Calculated properties

Crystal	Space group	Theory	E_f [eV per atom]	experiment
Ba3Cu2Ge2O3	I4/mmm	r²SCAN+rVV10	-1.68	-
CsLi17Nb18O36	P-3	r2SCAN	-2.57	-
Ca36RhN11Te18	P321	HSEsol	-1.44	-
Dy31SbO48	R3	r2SCAN	-3.82	-
rubidium scandium hafnium oxide (Rb2Sc2HfO6)	P63/mcm	r2SCAN	-3.19	-
Hf2NbMo2C4H	C2/m	PBEsol	-0.53	-
Li2CdGeSe4	Pmn21	r²SCAN+rVV10	-0.87	-
KSr4GaAs2Te3	P21/c	r²SCAN+rVV10	-1.45	-
Sb2SeS2	C2/m	r²SCAN+rVV10	-0.28	-
lead magnesium oxide (PbMgO3)	R-3	r2SCAN	-1.77	-
SrO	R-3m	r2SCAN	-2.94	SrO (NaCl type, Fm-3m): formation enthalpy = -592 kJ/mol (298 K)
ordered W0.5Mo0.5O3	P-6	r²SCAN+U	-1.96	-
TlInCl2	Amm2	r²SCAN+rVV10	-1.10	-
strontium platinum titanium oxide (Sr6PtTi5O18)	C2/m	r2SCAN	-3.17	-
zirconium selenide (Zr2Se3)	C2/m	r²SCAN+rVV10	-1.59	-
K4BaTeBr4	I4/m	HSE06	-1.88	-
vanadium sulfide (V9S16)	C2/m	r2SCAN	-1.08	-
Ba16O15(O2)	I4/mmm	r2SCAN	-2.69	-
strontium protactinium nitride (Sr2PaN3)	C2/m	r2SCAN	-1.50	-
ZrCuH	P4/nmm	r2SCAN	-0.36	-
Rh2(SO4)3	R-3	r2SCAN	-1.20	-
NaCa3Sn8P8	R-3m	r2SCAN	-0.53	-
potassium tin fluoride (KSnF3)	P213	r2SCAN	-2.62	-
intermetallic CsRbHg	R3m	r2SCAN	-0.11	-